First-principles data

| compound | space group | method | remark | energy of mixing from Ta3Ti5Si8 and Ta3Hf5Si8 in the Pmm2 structure [meV/atom] |
|---|---|---|---|---|
| Ta₃HfTi₄Si₈ | Pmm2 | PET-OMat-S (machine-learned potential) | doubtful: the cell and its end members may not have kept one structure | -3.140 |
| Ta₃Hf₃Ti₂Si₈ | Pmm2 | PBEsol | doubtful: it includes the strain energy of another functional's geometry | 8.461 |